Calculated properties

Task: estimate the PET-MAD-S 1.6 (machine-learned potential) result for tetragonal RuCuAl4 in P4/mcc (remark: doubtful).
Answer: C44 51.58 GPa, Poisson's ratio from the Hill-averaged bulk and shear moduli 0.269, longitudinal wave velocity of the polycrystalline aggregate 6.580 km/s, transverse sound velocity v_t of the polycrystalline aggregate 3.701 km/s and elastic Debye temperature θ_D 482.2 K

Task: estimate the MACE-MPA-0 (machine-learned potential) result for hexagonal Ti4GaC2S in P-6m2.
Answer: C44 114.4 GPa, Poisson's ratio from the Hill-averaged bulk and shear moduli 0.218, longitudinal wave velocity of the polycrystalline aggregate 7.796 km/s, transverse sound velocity v_t of the polycrystalline aggregate 4.682 km/s and elastic Debye temperature θ_D 654.1 K

Task: estimate the SevenNet-0 (machine-learned potential) result for tetragonal BaTiN2 in P4/nmm.
Answer: C44 34.05 GPa, Poisson's ratio from the Hill-averaged bulk and shear moduli 0.301, longitudinal wave velocity of the polycrystalline aggregate 5.291 km/s, transverse sound velocity v_t of the polycrystalline aggregate 2.821 km/s and elastic Debye temperature θ_D 370.5 K

Q: What does DFT (PBEsol) give for cubic ScHfIrCu in F-43m?
A: The C44 is 69.71 GPa, the isotropically averaged Drude plasma energy is 4.303 eV, the ρ × λ (directional average) is 11.64 10⁻¹⁶ Ω m², the Poisson's ratio from the Hill-averaged bulk and shear moduli is 0.355, the longitudinal wave velocity of the polycrystalline aggregate is 4.368 km/s and the transverse sound velocity v_t of the polycrystalline aggregate is 2.071 km/s.

Task: estimate the Stillinger-Weber (force field) result for rhombohedral CdHg6Se7 in R3m.
Answer: C44 18.25 GPa, Poisson's ratio from the Hill-averaged bulk and shear moduli 0.327, longitudinal wave velocity of the polycrystalline aggregate 3.163 km/s, transverse sound velocity v_t of the polycrystalline aggregate 1.605 km/s and elastic Debye temperature θ_D 176.2 K

Q: What does r2SCAN meta-GGA give for MgY2Al in Fm-3m?
A: The C44 is 63.22 GPa, the Poisson's ratio from the Hill-averaged bulk and shear moduli is 0.222, the longitudinal wave velocity of the polycrystalline aggregate is 5.357 km/s, the transverse sound velocity v_t of the polycrystalline aggregate is 3.204 km/s and the elastic Debye temperature θ_D is 361.2 K.

Q: What does PET-OMat-S (machine-learned potential) give for rhombohedral Ti2MnB6 in R-3m?
A: The C44 is 182.8 GPa, the Poisson's ratio from the Hill-averaged bulk and shear moduli is 0.187, the longitudinal wave velocity of the polycrystalline aggregate is 10.34 km/s, the transverse sound velocity v_t of the polycrystalline aggregate is 6.413 km/s and the elastic Debye temperature θ_D is 1042 K.

Task: estimate the MACE-MPA-0 (machine-learned potential) result for Ti2NSb in R3m.
Answer: C44 55.82 GPa, Poisson's ratio from the Hill-averaged bulk and shear moduli 0.317, longitudinal wave velocity of the polycrystalline aggregate 6.069 km/s, transverse sound velocity v_t of the polycrystalline aggregate 3.142 km/s and elastic Debye temperature θ_D 430.9 K

Task: estimate the rVV10 result for LuHI in R-3m.
Answer: C44 8.86 GPa and Poisson's ratio from the Hill-averaged bulk and shear moduli 0.300

Task: estimate the SevenNet-l3i5 (machine-learned potential) result for tetragonal Sc3LiAl2 in P4/mmm.
Answer: C44 40.49 GPa, Poisson's ratio from the Hill-averaged bulk and shear moduli 0.388, longitudinal wave velocity of the polycrystalline aggregate 5.343 km/s, transverse sound velocity v_t of the polycrystalline aggregate 2.286 km/s and elastic Debye temperature θ_D 283.9 K

Task: estimate the PET-MAD-S 1.6 (machine-learned potential) result for tetragonal NbW3 in P42/mmc.
Answer: C44 84.37 GPa, Poisson's ratio from the Hill-averaged bulk and shear moduli 0.298, longitudinal wave velocity of the polycrystalline aggregate 4.644 km/s, transverse sound velocity v_t of the polycrystalline aggregate 2.492 km/s and elastic Debye temperature θ_D 324.5 K

Task: estimate the EAM (force field) result for Ta3Au2 in I4/mmm (remark: doubtful: it relaxed to a cell whose proportions differ from the given one's by over 8%).
Answer: C44 65.05 GPa, Poisson's ratio from the Hill-averaged bulk and shear moduli 0.375, longitudinal wave velocity of the polycrystalline aggregate 3.564 km/s, transverse sound velocity v_t of the polycrystalline aggregate 1.595 km/s and elastic Debye temperature θ_D 203.5 K

Task: estimate the SevenNet-0 (machine-learned potential) result for tetragonal Ba4Cd4SiGe3 in I4mm.
Answer: C44 11.71 GPa, Poisson's ratio from the Hill-averaged bulk and shear moduli 0.340, longitudinal wave velocity of the polycrystalline aggregate 2.632 km/s, transverse sound velocity v_t of the polycrystalline aggregate 1.296 km/s and elastic Debye temperature θ_D 139.8 K

Q: What does MACE-MPA-0 (machine-learned potential) give for MgCu2SiSe4 in I-42m?
A: The C44 is 28.08 GPa, the Poisson's ratio from the Hill-averaged bulk and shear moduli is 0.346, the longitudinal wave velocity of the polycrystalline aggregate is 4.378 km/s, the transverse sound velocity v_t of the polycrystalline aggregate is 2.126 km/s and the elastic Debye temperature θ_D is 251.7 K.

Q: What does Stillinger-Weber (force field) give for trigonal CdHg5Se3Te3 in P3m1?
A: The C44 is 15.46 GPa, the Poisson's ratio from the Hill-averaged bulk and shear moduli is 0.336, the longitudinal wave velocity of the polycrystalline aggregate is 2.984 km/s, the transverse sound velocity v_t of the polycrystalline aggregate is 1.483 km/s and the elastic Debye temperature θ_D is 157.9 K.

Q: What does DFT (PBEsol) give for HgCd3STe3 in R3m?
A: The C44 is 12.48 GPa, the Poisson's ratio from the Hill-averaged bulk and shear moduli is 0.356, the longitudinal wave velocity of the polycrystalline aggregate is 3.185 km/s, the transverse sound velocity v_t of the polycrystalline aggregate is 1.507 km/s and the elastic Debye temperature θ_D is 159.4 K.